DFT results

| formula | symmetry | case | functional | result |
|---|---|---|---|---|
| Li₂BiPF₁₂ | P1̄ | - | PET-MAD-S 1.6 (machine-learned potential) | ΔEf -2.66 eV per atom |
| Bi₂Sb₂SeTe₅ | R3m | - | PBE+D3(BJ) | cell parameter a 4.285 Å; c-axis length 59.59 Å; volumetric mass density 7.249 g/cc; average nearest-neighbor distance 3.040 Å; shortest Se nearest-neighbour distance 3.016 Å; maximum first-shell bond length around selenium 3.075 Å |
| indium monotelluride | P6₃/mmc | - | vdW-DF-cx | min. optical phonon freq. at Γ (imag. as negative) 20.80 cm-1 |
| TiSn₂S₃Se₃ | P3m1 | biaxially strained by -2.25% in the (0001) plane | PBE+D3(BJ) | atomic volume 22.0 A^3/atom |
| In4NP2As | R3m | - | MACE-MPA-0 (machine-learned potential) | ΔEf -0.04 eV per atom |
| Ti₂TaPd₃Ge₃ | Amm2 | - | RPBE | electronic DOS in a window of about ±0.2 eV centered on the Fermi energy 0.512 states/eV per atom |
| AlIn₃Sb₂P₂ | Cmm2 | pressure: 3 GPa | hybrid DFT (HSE06) | calculated direct gap Eg,dir 0.917 eV |
| Ti₅MoN₆ | C2/m | - | DFT (PBEsol) | atomic volume 9.4 A^3/atom |